Calculated properties

LDA run on As3Li2Ni4P [Amm2, #38] (remark: doubtful: it includes the strain energy of another functional's geometry) finished: formation energy from the elements = -0.5 eV per atom
r2SCAN run on MgO2 [Cmcm] finished: formation energy from the elements = -1.6 eV per atom [measured: MgO2 (Pa-3): formation enthalpy = -148.9 kcal/mol, or -2.152 eV/atom (298 K)]
r2SCAN+D3(BJ) run on Ba2HgSOBr2 [Cm] (remark: doubtful: it includes the strain energy of another functional's geometry) finished: formation energy from the elements = -2.1 eV per atom
LDA run on Sc3Zr3Ru3CuPt2 [Imm2] (remark: doubtful: it includes the strain energy of another functional's geometry) finished: formation energy from the elements = -0.7 eV per atom